Calculated properties

* Mo1 Nb2 O6 [P21/c, no. 14]: r²SCAN density 6.04 g/cm^3, cohesive energy 6.50 eV atom⁻¹
* Au2 Si1 Te5 W1 [P1, no. 1]: r²SCAN+rVV10 mean atomic volume 27 A^3/atom
* Au1 Fe1 Si2 [P2/c, no. 13]: r²SCAN largest local moment 0.53 μB, saturation magnetization 0.00 T, magnitude of the spin polarization at the Fermi level 3 %, lowest energy among non-FM spin configurations, referenced to FM -5 meV per magnetic atom
* As2 S3 Sc4 [P-1, no. 2]: r²SCAN+rVV10 density 3.76 g/cm^3, energy relative to the most stable decomposition products 40 meV/atom, cohesive energy 5.48 eV atom⁻¹, density of states at the Fermi level 0.01 per eV per atom
* Ni3BiS [Pmma]: r²SCAN+rVV10 heat of formation -0.1 eV atom⁻¹
* B2 C3 Mg1 [C2/c, no. 15]: r²SCAN mean atomic volume 10 A^3/atom
* Cd1 Lu6 O12 Sn1 [P1, no. 1]: HSE computed direct gap Eg^dir 4.70 eV, bandgap calculated with spin–orbit coupling (SOC) 4.59 eV, density 8.80 g/cm^3, energy relative to the most stable decomposition products 11 meV/atom
* Ba2 Fe1 Mn1 O10 Sm2 Zn2 [P-4m2, no. 115]: r²SCAN (remark: 4f levels left out) computed energy gap 1.5 eV
* Ba3 Hf1 O5 [Immm, no. 71]: r²SCAN mean atomic volume 18 A^3/atom
* As2 Ca3 Mg2 S2 [R3m, no. 160]: r²SCAN heat of formation -1.5 eV atom⁻¹
* C1 O3 Sr1 [C2/c, no. 15]: r²SCAN total magnetic moment per atom 0.0 μ_B/atom
* F6 Li2 Nb1 [P-31m, no. 162]: HSE computed energy gap 2.1 eV
* F2 O4 Ru2 V1 [Pc, no. 7]: r²SCAN+U (remark: the magnetic order is undecided) largest local moment 1.58 μB, saturation magnetization 0.00 T, magnitude of the spin polarization at the Fermi level 0.00 %, lowest energy among non-FM spin configurations, referenced to FM -3 meV per magnetic atom
* Cu1 Ni1 W2 [P-1, no. 2]: r²SCAN (remark: the magnetic order is undecided) total magnetic moment per atom 0.0 μ_B/atom
* Ba2ZnWO6 [Fm-3m]: r²SCANh computed direct gap Eg^dir 4.40 eV, bandgap calculated with spin–orbit coupling (SOC) 4.23 eV, density 7.72 g/cm^3, energy relative to the most stable decomposition products -18 meV/atom
* Ba2 Cu1 Ta1 Te5 [P21/c, no. 14]: r²SCAN total magnetic moment per atom 0.0 μ_B/atom